Simulation summary

[GGA-PBE] tetragonal O₄RuTi (P4̄2₁m, #113), -1% uniaxial strain along [001]: lowest zone-center optical phonon frequency (negative if imaginary) = 108.1 cm^-1